## OH/H-terminated Ge(100)-(2×1) (one of each per dimer, all OH on the same side of the dimer row), C atom (in CHO; bonded to H and O, and to O of the surface) of reacted CO (turned into CHO2 (with OH from the slab, on Ge)), θ = 0.78 nm⁻²
r2SCAN ΔSCF on r2SCAN+rVV10 geometries results
remark: not checked against measurements; other products may be lower
initial-state contribution to the C 1s core-level shift relative to C bonded to O in gas-phase CO: 0.95 eV